DFT results

orthorhombic Ba8RhAu2Ga (space group Cmmm, No. 65)
functional: r2SCAN meta-GGA
DOS at E_F with SOC: 0.81 per eV per atom

tetragonal Y2HfPt3Si4 (space group P-4m2, No. 115)
functional: r2SCAN meta-GGA
DOS at E_F with SOC: 0.33 per eV per atom
spin-orbit-corrected cohesive energy E_coh: 5.90 eV atom⁻¹

La7Ru2Sn2 (space group Imm2)
functional: r2SCAN meta-GGA
DOS at E_F with SOC: 0.91 per eV per atom

orthorhombic BaSrAuGeSi2 (space group Fmmm, No. 69)
functional: r2SCAN meta-GGA
DOS at E_F with SOC: 0.18 per eV per atom

orthorhombic ordered Hf0.375Zr0.5Ti0.125 (space group Pmm2, No. 25)
functional: r2SCAN meta-GGA
DOS at E_F with SOC: 1.09 per eV per atom
spin-orbit-corrected cohesive energy E_coh: 5.57 eV atom⁻¹

orthorhombic ordered Hf0.5Zr0.5Rh (space group Amm2, No. 38)
functional: r2SCAN meta-GGA
DOS at E_F with SOC: 0.62 per eV per atom
spin-orbit-corrected cohesive energy E_coh: 6.41 eV atom⁻¹

tetragonal Mg5ZnSn (space group P4/mmm, No. 123)
functional: r2SCAN meta-GGA
DOS at E_F with SOC: 0.33 per eV per atom

rhombohedral TiVWCo9 (space group R3m, No. 160)
functional: r2SCAN meta-GGA
DOS at E_F with SOC: 0.88 per eV per atom
spin-orbit-corrected cohesive energy E_coh: 4.89 eV atom⁻¹